Simulation summary

BaFe₂HfO₆ (barium iron hafnium oxide) in P4/mmm
functional: PBEsol
net moment: 0.51 μB per atom

AuCrO2 in C2/m
functional: HSE06
net moment: 0.00 μB per atom

Co₂Ni intermetallic in Cm, uniaxially strained by +2% along [001]
functional: PBEsol
net moment: 1.29 μB per atom

VReS₄ (vanadium rhenium sulfide) in P6̄m2, constrained to the MoReS₄ lattice
functional: r2SCAN+rVV10
net moment: 0.25 μB per atom

MnFe₂Pt₄Ni₅ intermetallic in Pmm2, (100) in-plane biaxial strain of +2%
functional: PBE
net moment: 1.17 μB per atom

ordered FeSe₀.₅Te₀.₅ in P6̄m2, uniaxially strained by +3% along [11̄00]
functional: r2SCAN
net moment: 1.20 μB per atom

Nb₂CoAl intermetallic in F4̄3m
functional: LDA
net moment: 0.00 μB per atom

Ba₃VO₅ (barium vanadium oxide) in I4/mcm
functional: r2SCAN
net moment: 0.11 μB per atom